According to r2SCAN, triclinic MoFeCo3 (space group P1) (remark: doubtful: the cell and its end members may not have kept one structure) has a formation energy referenced to the I4/m phases of MoFe4 and MoCo4 of 29.81 meV per atom.

At the r2SCAN level, the (1 1 0) face of cubic RhGaSb (space group F-43m) (4.3 Å film) shows a work function Φ of 4.4 eV.